Simulation summary

crystal & case & functional & remark & result \\
\hline
SiO$_{2}$(101) (α-cristobalite, 4.9 single silanols/nm²) & band of the O-H stretch of OH bonded to Hf (the 3rd highest in wavenumber of 3 such; one mode per cell) at the reacting site before the step Hf-O-H* + HfCl4 → Hf-O-HfCl3* + HCl (earlier: HfCl4 binds at O-H and loses Cl as HCl, then H2O replaces the grafted group's Cl with OH, releasing HCl (three times)), slab model with a cell area of 1.6 nm² & r²SCAN+rVV10 & such values missed their lab check in r2SCAN+rVV10 & ω$_{harm}$ 3807 cm⁻¹; anharmonic wavenumber ν̃_anh (Morse approximation) 3623 cm⁻¹; harmonic wavenumber after deuteration (H → D) 2771 cm⁻¹ \\
Si(100)-(2×1):H,OH (one of each per dimer, OH at the same end of every dimer in a row) & band of the rock of CH3 bonded to N (mixed with the rock of CH3 bonded to C; the higher in wavenumber of 2 such; 3 modes per cell) at the reacting site after the step O-H* + Hf(NEtMe)4 → O-Hf(NEtMe)3* + HNEtMe, slab model with a cell area of 1.2 nm² & r²SCAN+rVV10 & the product may have lower forms & harmonic freq. (intensity-weighted avg.) 1246 cm⁻¹ \\